Simulation summary

SrAu2SnSe4 (C2221), (021) surface; r2SCAN meta-GGA (remark: may be polar); surface energy 0.36 J/m²
SbTeSe (C2/m), (31-3) surface; r2SCAN+rVV10; surface energy 0.29 J/m²
ThSiS4 (P21/c), (110) surface; DFT (PBEsol); surface energy 0.35 J/m²
Sr3MgCdSb2Te2(01-12) (P3m1); r2SCAN+rVV10; surface energy 0.58 J/m²